formula	system	method	C-Si bond length in the transition state (breaking bond) [Å]	magnitude of the TS imaginary frequency with the slab atoms held fixed [1/cm]	net Bader charge of the adsorbate at the transition state [e]	ZPE difference between transition state and initial state [eV]
SiH3CH3* → CH3* + SiH3* on Br-precovered, Si-terminated Mo3Si(110) (7.4 Br/nm²)	cell cross-section 1.35 nm^2	rev-vdW-DF2	2.26	146	-0.48	-0.03
bond cleavage in SiCl2CH3* to yield CH3* and SiCl2* on the Si-terminated HfSi(210) slab (bulk cell with b < c < a)	-	rev-vdW-DF2	3.03	83	-0.92	-0.07